DFT results

Formula	Symmetry	Method	Remark	Result
Nb2TaSiGe5	C2	PBEsol	-	softest optical mode frequency at q = 0 (negative if unstable) 93.76 cm⁻¹
tetragonal Mn3GeTe4	I-42m	PBEsol+DMFT	not the ground state	maximum long-time d-shell magnetic moment in the paramagnetic phase 4.808 μB; maximum instantaneous local moment of a d shell 4.828 μB
orthorhombic SnIrCuSe4	Imma	PBE0	-	computed lowest direct band-gap energy E_dir 1.615 eV
FrK2NbO4	I-42m	SCAN	-	harmonic mean of the directional hole effective masses 2.998 mₑ